{"formula": "reaction TiBr4* → TiBr3* + Br* on Al-terminated γ-TiAl(110) precovered with 3.7 CH3CH(CH2)CH3 per nm²", "case": "slab cell with a surface area of 1.37 nm²", "xc": "RPBE//rev-vdW-DF2", "remark": "the surface itself rearranges; the layer rearranges into a higher form than its reference, and a lower one may exist; may include a further rebuilding of the surface; getting through the layer probably has a higher barrier; no saddle, as the path falls straight to the products", "apparent barrier along the proposed path, referenced to the gas-phase reactant [eV]": 2.14}
{"formula": "RhCl(PF₃)₂(a) → Rh(PF₃)₂(a) + Cl(a) on the Rh(211) surface with a preadsorbed silicon density of 4.5 atoms/nm²", "case": "slab cell with a surface area of 1.78 nm²", "xc": "rev-vdW-DF2", "remark": "this method missed its lab check on clean surfaces' barriers; the barrier may be far too high, as the path may not begin at the reactant's lowest pose; the barrier may be far too high, as the top wasn't joined to the reactant; no saddle, as the path falls straight to the products", "apparent barrier along the proposed path, referenced to the gas-phase reactant [eV]": -3.90}
{"formula": "Al(CH₃)₃* dissociation to Al(CH₃)₂* and CH₃* on the Al-terminated Al₃Ti(110) surface at a precoverage of 17.9 Ti nm⁻²", "case": "slab cell with a surface area of 1.4 nm²", "xc": "RPBE//rev-vdW-DF2", "remark": "the surface itself rearranges; the program warned about an electronic state; no saddle was found on the path", "apparent barrier along the proposed path, referenced to the gas-phase reactant [eV]": -1.85}
{"formula": "O₃(a) → O₂(a) + O(a) on the Ir(211) surface with a preadsorbed oxygen density of 9.1 atoms/nm²", "case": "slab cell with a surface area of 1.09 nm²", "xc": "r2SCAN+rVV10//rev-vdW-DF2", "remark": "the same calculation in rev-vdW-DF2 missed its lab check on clean surfaces' barriers; the layer has a lower arrangement that the search missed; the layer rearranges into a higher form than its reference, and a lower one may exist; the search may have missed a lower arrangement of the layer; any barrier to entering the layer is left out; no saddle, as the path falls straight to the products", "apparent barrier along the proposed path, referenced to the gas-phase reactant [eV]": -1.41}
{"formula": "RuF₅* → RuF₄* + F* on a RuSi(110) slab (CsCl type, Ru/Si-terminated) with a preadsorbed F coverage of 10.3 nm⁻²", "case": "slab cell with a surface area of 0.97 nm²", "xc": "RPBE//rev-vdW-DF2", "remark": "the layer has a lower arrangement that the search missed; the surface itself rearranges; counts from the reactant's rearranged layer; the top may be too high, as its layer is in a higher form than the reactant's; the search may have missed a lower arrangement of the layer; may include a further rebuilding of the surface; the layer is metastable; any barrier to entering the layer is left out; no saddle was found on the path", "apparent barrier along the proposed path, referenced to the gas-phase reactant [eV]": -1.66}
{"formula": "breakdown of Al(CH₃)₃* into Al(CH₃)₂* and CH₃* on an Ru(101̄5) surface carrying a preadsorbed Al layer of 5.9 atoms per nm²", "case": "slab cell with a surface area of 1.35 nm²", "xc": "RPBE//rev-vdW-DF2", "remark": "no saddle, as the path falls straight to the products; further bonds break past the saddle; the top lies below the separated reactants or products", "apparent barrier along the proposed path, referenced to the gas-phase reactant [eV]": -0.59}
{"formula": "splitting of surface-bound SiH₄ into adsorbed SiH₃ and one hydrogen adatom on the silicon-terminated (101̄2) face of NbSi₂ precovered with 9.1 chlorine atoms per square nanometer", "case": "slab cell with a surface area of 1.53 nm²", "xc": "r2SCAN+rVV10//rev-vdW-DF2", "remark": "the same calculation in rev-vdW-DF2 missed its lab check on clean surfaces' barriers; the layer has a lower arrangement that the search missed; the surface itself rearranges; the layer rearranges into a higher form than its reference, and a lower one may exist; the search may have missed a lower arrangement of the layer; may include a further rebuilding of the surface; the barrier may be far too high, as the top wasn't joined to the reactant; any barrier to entering the layer is left out; no saddle, as the path falls straight to the products", "apparent barrier along the proposed path, referenced to the gas-phase reactant [eV]": 0.29}
{"formula": "the reaction Mo((CH3)3CN)2(N(CH3)2)2* → Mo((CH3)3CN)2(N(CH3)2)* + N(CH3)2* on Si-terminated tetragonal MoSi2(112) precovered with 3.6 I per nm²", "case": "1.65 nm² cell", "xc": "rev-vdW-DF2", "remark": "this method missed its lab check on clean surfaces' barriers; any barrier to entering the layer is left out; no saddle was found on the path", "apparent barrier along the proposed path, referenced to the gas-phase reactant [eV]": -1.68}
{"formula": "reaction Ni(Me-amd)2* → Ni(Me-amd)* + Me-amd* on Al/Ni-terminated NiAl(110) precovered with 12.2 Al per nm²", "case": "1.64 nm² cell, Me-amd: N,N'-dimethylacetamidinate", "xc": "optB88-vdW//rev-vdW-DF2", "remark": "the same calculation in rev-vdW-DF2 missed its lab check on clean surfaces' barriers; the barrier may be far too high, as the top wasn't joined to the reactant; no saddle, as the path falls straight to the products; further bonds break past the saddle", "apparent barrier along the proposed path, referenced to the gas-phase reactant [eV]": -4.21}
{"formula": "the reaction Si2H6* → SiH3SiH2* + H* on Si-terminated PtSi(011) (axes b < a < c) precovered with 17.7 Pt per nm²", "case": "1.58 nm² cell", "xc": "RPBE//rev-vdW-DF2", "remark": "no saddle, as the path falls straight to the products; a reactant or product has no intact minimum", "apparent barrier along the proposed path, referenced to the gas-phase reactant [eV]": 0.70}